Calculated properties

The (010) facet of CuGe2Hf2 (space group C2/m, No. 12) (5.7 Å film) was studied in r²SCAN, where its vacuum work function equals 4.25 eV. The (001) facet of GeLaRh (space group C2/m, No. 12) (15.6 Å film) was studied in r²SCAN, where its vacuum work function equals 2.55 eV. The (110) surface of Ti3TaRu2 (space group P4/mmm) (8.6 Å film) was studied in HSE, where its vacuum work function equals 4.49 eV. Within HSE, the (110) facet of Cu2FePt (space group P4mm, No. 99) (3.8 Å film) is found to have a vacuum work function of 4.83 eV. A sheet of PtTa2Se6 (space group C2/m) (2 layers) was studied in r²SCAN+D3(BJ) (remark: doubtful), where its vacuum work function equals 5.12 eV. The (10-10) facet of Sb2SiZr6 (space group P-62m, No. 189) (19.5 Å film) was studied in r²SCAN+SOC, where its vacuum work function equals 3.76 eV. Within GGA-PBEsol, the (010) facet of CoNiZr2 (space group P2_1/m, No. 11) (6.0 Å film) is found to have a vacuum work function of 4.07 eV. The (110) surface of Cu7Al3 (space group C2/m) (14.3 Å film) was studied in GGA-PBEsol (remark: doubtful: the cells may differ in a second way, such as a distortion that only some of them made, so their differences needn't come from the stated change), where its vacuum work function equals 4.68 eV. Within HSEsol, a slab model of the (100) surface of As2BaIrRu (about 8 Å thick) is found to have a vacuum work function of 4.05 eV. Within r²SCAN, the (10-10) facet of Ca6NiSb2 (space group P-62m, No. 189) (7.1 Å film) is found to have a vacuum work function of 2.83 eV. A slab model of the (11-20) surface of GaTiZn (about 8 Å thick, with Pb for the outermost Ga) was studied in GGA-PBEsol, where its vacuum work function equals 4.32 eV. Within r²SCAN, the (001) surface of BaCaSb (space group P4/nmm) (17.6 Å film) is found to have a vacuum work function of 2.20 eV. Within LDA, the (100) facet of CrB-type BV (space group Cmcm, No. 63) (6.0 Å film) is found to have a vacuum work function of 4.48 eV. Within GGA-PBEsol, the (001) surface of CaMgIn (space group Pnma) (17.5 Å film) is found to have a vacuum work function of 3.21 eV. Within GGA-PBEsol, the (001) surface of FeCu8 (space group I4/mmm) (3.5 Å film) (remark: not the ground state) is found to have a vacuum work function of 4.73 eV. Within r²SCAN, a slab model of the (001) surface of InPt3Rh (about 8 Å thick ({110} on the underlying tetragonal axes), with Al for the outermost In) is found to have a vacuum work function of 5.20 eV.